First-principles data

With PBE, we obtain for HfNi₃Si₃Ge in Pm a mean bond length between the Ni site and its 7 nearest neighbours of 2.458 Å.

With PBEsol, we obtain for Ni₃CoB₄ in Pm a mean bond length between the Ni site and its 7 nearest neighbours of 2.133 Å.